Computed values

Crystal, Symmetry, Method, Result
Nb3Sn2Ti3, #155, r2SCAN, V_zz(Ti) -1.51 ×10²¹ V/m²; quadrupole asymmetry parameter for titanium 0.03; size of the Ti NMR quadrupolar coupling C_Q 9.04 MHz; position of the highest-frequency peak in the titanium NQR spectrum 1.94 MHz; V_zz(Nb) 7.54 ×10²¹ V/m²; quadrupole asymmetry parameter for niobium 0.02
Na3Y2PuSe6, C2/m, r2SCAN+rVV10, V_zz(Y) 0.80 ×10²¹ V/m²; quadrupole asymmetry parameter for yttrium 0.04
Cr6O24P7, #11, r2SCAN+U, "calculated smallest direct band-gap energy E_g,dir 0.20 eV"
LaPdCuSi2, I-4m2, r2SCAN, Fermi-level density of states 0.36 per eV per atom